DFT results

With band alignment (HSE06, as a correction to r²SCAN+U+rVV10), we obtain for the (121) surface of NdCrO3 (neodymium orthochromite) [No. 62] (remark: 4f levels left out) a barrier for electrons from GaAs by HSE06 at the most stable face of 1.71 eV, a barrier for holes from GaAs by HSE06 at the most stable face of 1.25 eV and a limiting barrier from GaAs by HSE06 of 1.25 eV. With band alignment (HSE06, as a correction to r²SCAN+rVV10), we obtain for GdBiS3 (101) [No. 62] (against: GaAs) a barrier for electrons from GaAs by HSE06 at the most stable face of -0.29 eV, a barrier for holes from GaAs by HSE06 at the most stable face of 1.21 eV and a limiting barrier from GaAs by HSE06 of -0.29 eV.